Calculated properties

compound  space group  case  theory  remark  result
m-HfO2  -  tin atom occupying a hafnium lattice site neighboring a lutetium atom occupying a hafnium lattice site (Sn_Hf–Lu_Hf), charge 0, spin 1/2, about C1 symmetry, nucleus: O with 3 Hf at 2.04 to 2.13 Å, 2.79 Å from the atom with the most spin  HSE06 hybrid DFT  -  principal component of A(¹⁷O) with the smallest absolute value 0.49 MHz; ¹⁷O HFC principal value Aii (second largest in magnitude) 0.61 MHz; ¹⁷O A-tensor eigenvalue of largest magnitude -10.4 MHz; core correction A1c to the ¹⁷O Fermi-contact hyperfine coupling 2.89 MHz
uncovered, distorted (100) face of TaN in its cubic phase  -  N atom (bonded to C and W, and to Ta of the surface) of intact adsorbed W(NtBu)2(NMe2)2, surface concentration Γ = 0.65 nm⁻²  r²SCAN+rVV10  the thin slab distorts; the surface is metastable, as it has a lower form; at best metastable, as a reacted form is lower; a bond of the surface opens  N-C bond distance 1.49 Å; N-W bond distance 1.91 Å; N(adsorbate)-Ta(surface) bond distance 2.15 Å; height h above the top non-H atom of the adsorbate-free slab 1.7 Å
product complex of the gas-phase protolysis NiCp2 + CH3CH2OH → Ni(CH3CH2O)Cp + CpH  -  triplet state  ωB97X-D3(BJ)  -  distance between the Ni and C atoms whose bond is broken in the reaction 2.52 Å; Ni–C Mayer BO (bond cleaved in the reaction) 0.39; distance between the H and O atoms whose bond is broken in the reaction 5.02 Å; H–O Mayer BO (bond cleaved in the reaction) 0.00; Ni–O distance (bond formed in the reaction) 1.81 Å; Ni-O Mayer bond order (bond formed by the reaction) 0.88
amorphous phase of In-Ga-Zn-O with 3:1:1 cation stoichiometry  -  In atom (bonded to 5 O at 2.04 to 2.29 Å), quenched sample no. 8, free of defects  r²SCAN with semicore states  such values missed their lab check, which had only other elements; a learned potential made the glass  ¹¹⁵In quadrupole coupling C_Q (eQV_zz/h) -224 MHz
La on Ta's site in a stack of amorphous SiO2 between TaN(001) electrodes with 4.0 more O per nm²  -  interface 1, electrode-side interfacial plane, coordination 5 N + 1 O, 8.0×10^13 cm^-2  DFT (PBEsol)  one site in one model; includes another atom's leaving its site; only its sign was checked against measurements  electron barrier shift (positive for an increase in effective work function) -0.02 eV
intralayer interstitial Mn in free-standing monolayer MoTe2 (2H phase)  -  -  HSE06 hybrid DFT  such sites, shapes and spins missed their lab check  Bader charge of the Mn atom in charge state -1 0.50 e; shortest Mn–Te interatomic distance at charge -2 2.65 Å; Bader charge of the Mn atom in charge state -2 0.73 e
amorphous phase of In-Ga-Zn-O with 4:1:1 cation stoichiometry  -  In atom (bonded to 6 O; 2.59 Å from the defect) at two interstitial H from a split H2 (charge 0; as one H on metal and a hydroxyl; the metals nearest to either H are In at 1.8 Å, In at 2.6 Å, In at 2.6 Å, In at 2.6 Å and In at 2.7 Å)  r2SCAN meta-GGA  not checked against measurements; a learned potential made the glass; with the core hole its sign may differ  In 1s binding energy shift without final-state effects, relative to the In average in the defect-free film 0.03 eV; initial-state In 1s core-level binding energy shift relative to the same atom in the defect-free structure 0.19 eV
fluorinated (101) surface of anatase TiO2 carrying 5.2 terminal (singly bonded) and 5.2 bridging F per nm²  -  C atom (bonded to 3 H and C) of intact adsorbed EtOH, surface concentration Γ = 0.86 nm⁻²  r²SCAN ΔSCF on r²SCAN+rVV10 geometries  not checked against measurements  C 1s BE shift relative to the free EtOH molecule (C bonded to 3 H and C) 0.49 eV; initial-state part of the C 1s shift (relative to C bonded to 3 H and C in gaseous EtOH) 1.69 eV; final-state (screening) part of the C 1s shift (relative to C bonded to 3 H and C in gaseous EtOH) -1.20 eV
As vacancy in the interfacial region between HfO2 and the Ga-terminated GaAs(001) substrate  -  4.7 Å deep in GaAs, measured from interface 1 (upper cation-terminated (001) face of GaAs against HfO2), 4 Ga neighbours  HSE06 hybrid DFT  one site in one model; a metastable level; the defect moves or rebonds away from this site; not converged with the cell's size; this method missed its lab check  Franck–Condon (vertical) charge transition level, -2 → -3, above the GaAs valence band edge 1.38 eV; Franck-Condon shift in the final state of the -2 → -3 charge transition 0.55 eV; Franck–Condon (vertical) charge transition level, -3 → -2, above the GaAs valence band edge 0.58 eV; Franck-Condon shift in the final state of the -3 → -2 charge transition 0.26 eV; configuration-coordinate difference ΔQ between the -2 and -3 charge states 7.5 amu^½ Å
diffusion of zinc along the Σ5 (210)[001] symmetrical tilt grain boundary in body-centered cubic molybdenum  -  -  r2SCAN meta-GGA  this method missed its lab check  substitutional Zn energy relative to the most stable Zn site there 0.00 eV; energy of the Zn–vacancy complex on Mo sites above the most stable Zn configuration there 0.58 eV; relative stability of the Zn interstitial/interstitialcy (energy above the lowest-energy Zn state there) 1.33 eV
indium zinc oxide (amorphous, 1 In per 3 Zn)  -  In atom (neighbours O at 2.09, 2.09, 2.11, 2.17 and 2.43 Å; nearest metal Zn at 2.83 Å; 4.85 Å from the defect) at an O vacancy holding one H (charge 0; as H on metal; the missing O was bonded to 4 Zn; nearest metals Zn at 1.9 Å, Zn at 2.1 Å, Zn at 2.1 Å, Zn at 2.7 Å and Zn at 3.3 Å)  r2SCAN meta-GGA  not checked against measurements; a learned potential made the glass; the structure isn't a minimum in HSE06; it may ionize in a larger cell; this method's Ga and In couplings were 30 to 70% too small in two measured radicals; the isotropic part lacks core polarization; this form is never the stable one in HSE06  ¹¹⁵In hyperfine tensor average (Axx + Ayy + Azz)/3 120 MHz; principal value of A(¹¹⁵In) with the smallest magnitude 119 MHz; middle eigenvalue of the In-115 hyperfine matrix (ordered by magnitude) 119 MHz; ¹¹⁵In hyperfine interaction along the principal axis of strongest coupling 122 MHz
α-GaN  -  zinc atom occupying a gallium lattice site neighboring a magnesium atom occupying a gallium lattice site (Zn_Ga–Mg_Ga), charge -1, spin 1/2, about C1 symmetry, nucleus: Ga with 4 N at 1.92 to 1.96 Å, 3.64 Å from the atom with the most spin  DD-PBE0 on HSE06 geometries  the isotropic part lacks core polarization  A_iso(⁶⁹Ga) -23.3 MHz; Ga-69 dipolar hyperfine constant A_dip (A∥ = A_iso + 2A_dip) 0.48 MHz
Co thermal ALD process Co(CO)3(NO)/O2/CH3OH on Co(0001)  -  doses: 10 Pa for 2 s then 100 Pa for 10 s then 100 Pa for 10 s, with 5 s purges  a mean-field microkinetic model on rev-vdW-DF2 (worse than guessing on published processes)  this model missed its lab check; may miss an oxide, with no Hubbard U; the model has no sink for the precursor's carbon, so any that stays limits growth; no growth of Co, with solid Co3O4 favoured; that may be false, as this functional puts deposition too far uphill  net areal density of Co atoms added per cycle at 100 °C 0.00 atoms/nm²
Si vacancy near the interface of coherently strained Si0.5Ge0.5 on a Si(001) substrate  -  4.8 Å into Si from interface 1, 4-fold Si-coordinated site  HISS  one site in one model; the same calculation in HSE06 missed its lab check  trap energy ET − EV for the 0/-1 transition, with respect to the Si0.5Ge0.5 valence band 0.36 eV; trap energy ET − EV for the -1/-2 transition, with respect to the Si0.5Ge0.5 valence band 0.62 eV
wet-etch step in which aqueous HF2⁻ breaks the Si-Ge bond of the SiGe cluster model SiF3-Ge(GeH3)3  -  3 added explicit waters, c(etchant) = 1 mol/L, along the associative path  r²SCAN-D4/SMD//B3LYP-D4  this method missed its lab check; rough, as its top isn't a saddle; ωB97M-V's barriers for Ge and SiGe are far above those from measured etch rates  effective activation Gibbs energy at 25 °C (maximum rise above the lowest preceding minimum, reactants included) 29.5 kJ mol⁻¹; log10 of the per-bond transition state theory rate in s⁻¹ at 25 °C in 1 M etchant 7.6
α-Al2O3  R-3c  Na on Al's site, net spin 1 μB at charge -1 and 0 μB at charge -2  r2SCAN meta-GGA  less sure for a partly filled level; such values missed their lab check  emission FWHM at 0 K for electron capture in charge state -1 0.59 eV